Calculated properties

Calculations on BaZn4SiAs2 in P4/mmm, No. 123 with r²SCAN yield a magnetization M of 0.00 μ_B/atom.
With r2SCAN+rVV10, we obtain for Bi2ScGaO6 in Pm, No. 6 a magnetization M of 0.00 μ_B/atom.
With r²SCAN, we obtain for Pt9B in R3m a magnetization M of 0.00 μ_B/atom.
With GGA-PBE, we obtain for Zr2TaC3 in P-3m1, No. 164 a magnetization M of 0.00 μ_B/atom.
Calculations on YThFe4Ge2Si2 in P4/mmm, No. 123 with r²SCAN (remark: the magnetic order is undecided) yield a magnetization M of 0.00 μ_B/atom.
With GGA-PBE, we obtain for Tm3Pd3Ge2Si in P-62m (remark: 4f moments left out) a magnetization M of 0.00 μ_B/atom.
With r2SCAN+rVV10, we obtain for cesium lead triiodide in R-3, No. 148 a magnetization M of 0.00 μ_B/atom.
Calculations on Zr2PI2 in R-3m with r2SCAN+rVV10 yield a magnetization M of 0.00 μ_B/atom.